Simulation summary

Calculations on MoVPt2S8 in P2 with GGA-PBEsol yield a computed band gap Eg of 0.00 eV.

With HSE, we obtain for Ba2YAuO6 in No. 123 (P4/mmm atomic arrangement with 33% mixed pairs) a computed band gap Eg of 0.00 eV.

With HISS, we obtain for MnB2GeO6 in No. 148 (opposite spins on successive (10-10) layers) a computed band gap Eg of 6.47 eV.

With GW (G0W0 from PBE), we obtain for ZrTeFI in No. 160 (R3m atomic arrangement with 40% mixed pairs) a computed band gap Eg of 1.39 eV.

Calculations on NiAg2 in No. 12 (under 16 GPa) with HSE (remark: doubtful: the cell isn't fully relaxed) yield a computed band gap Eg of 0.00 eV.

Calculations on NiAs-type IrSn in P63/mmc with r²SCAN yield a computed band gap Eg of 0.00 eV.

Calculations on CrB in Cmcm (+3% shear strain between [001] and [100]) with r2SCAN+rVV10 yield a computed band gap Eg of 0.00 eV. In experiments on unstrained CrB (orthorhombic, Bf type, Cmcm), the band gap is 0 eV (metallic, no gap).

Calculations on Ag2CuIn4 in No. 12 (under 3 GPa) with DFT-LDA yield a computed band gap Eg of 0.00 eV.

With DFT-LDA, we obtain for TiMo2S6 in No. 162 (using the TiSn2S6 cell parameters) a computed band gap Eg of 0.00 eV.

Calculations on MnAg3Se4 in No. 121 (opposite spins on successive (110) layers) with HSE yield a computed band gap Eg of 0.00 eV.

Calculations on Pt2S3Te in P3m1 with DFT-LDA (remark: doubtful: it relaxed to a cell whose proportions differ from the given one's by over 8%) yield a computed band gap Eg of 0.00 eV.

Calculations on In3AlP3As in Amm2 with HSE yield a computed band gap Eg of 1.48 eV.

Calculations on RuP in No. 62 with DFT-LDA yield a computed band gap Eg of 0.00 eV.

Calculations on Zr3Pt in No. 63 with HSE yield a computed band gap Eg of 0.00 eV.

With vdW-DF2, we obtain for MgCd4Zn2Te7 in No. 44 a computed band gap Eg of 0.70 eV.

With PBEsol+DMFT, we obtain for Hf2VS2Se4 in No. 8 a computed band gap Eg of 0.00 eV.